dried non-crystalline SiO2 with strained, surface-exposed Si and free OH at an areal density of 1.4 nm⁻², N atom (bonded to 2 C and Hf, and to Si of the surface) of intact adsorbed Hf(NEtMe)4, at a coverage of 0.69/nm² | PBEsol ΔSCF on r²SCAN+rVV10 geometries (remark: not checked against measurements; one small patch, and a learned potential made the glass; the surface is metastable, as it has a lower form; at best metastable, as a reacted form is lower) | N 1s core-level shift relative to N bonded to 2 C and one Hf in gas-phase Hf(NEtMe)4: 1.96 eV
gas-phase dissociation SnCl4(thf) → SnCl3(thf) + Cl, thf: tetrahydrofuran | r²SCAN-D4//ωB97X-D3(BJ) (remark: not checked against measurements) | D_0: 3.36 eV